Calculated properties

- As₂Te₅ (Fdd2): DFT-PBEsol (remark: without LO-TO splitting) highest-frequency Γ mode without LO–TO splitting 211 cm-1
- Ba₆SrCa₂Zn₃ (Cmm2), (001)-plane biaxial strain: +3%: DFT-PBEsol (remark: without LO-TO splitting) highest-frequency Γ mode without LO–TO splitting 143 cm-1
- Cu₂CdSiS₄ (Pc): DFT-HSE06 (remark: without LO-TO splitting) highest-frequency Γ mode without LO–TO splitting 527 cm-1
- Cu2CdVS2Se2 (Fmm2), on the lattice of Cu2CdSnS2Se2: SevenNet-0 (machine-learned potential) (remark: without LO-TO splitting) highest-frequency Γ mode without LO–TO splitting 320 cm-1
- Ta2Sn (I4/mmm): DFT-r2SCAN (remark: without LO-TO splitting) highest-frequency Γ mode without LO–TO splitting 197 cm-1
- Nb₂Ge₃ (I4/mmm): PET-OMat-S (machine-learned potential) (remark: without LO-TO splitting) highest-frequency Γ mode without LO–TO splitting 202 cm-1
- GaPSe₄ (P-42c), P = 1.5 GPa: rVV10 (remark: without LO-TO splitting) highest-frequency Γ mode without LO–TO splitting 413 cm-1
- CsAsS₂ (R-3m): DFT-PBEsol (remark: without LO-TO splitting) highest-frequency Γ mode without LO–TO splitting 272 cm-1